First-principles data

compound; symmetry; system; method; theoretical direct band gap [eV]
Pb2TiSnO6; I4mm; +1.5% biaxial strain in the (001) plane; DFT (PBE); 2.154